| compound | case | functional | remark | electronic energy of the product complex relative to the separated reactants [kJ/mol] |
|---|---|---|---|---|
| Si–Si bond cleavage in the silicon cluster model SiH$_3$-SiH$_3$ by OH⁻ in aqueous solution | 6 further explicit waters, etchant at 1 mol/L, associative path | ωB97M-V/SMD//B3LYP-D4 | this method missed its lab check | -128.2 |
| the aqueous cleavage of the Si-C bond of SiF3-C(SiH3)3 (a cluster model of SiC or SiCO) by HF2⁻ | 3 further explicit waters, etchant at 1 mol/L, associative path | ωB97M-V/SMD//B3LYP-D4 | this method missed its lab check | -194.1 |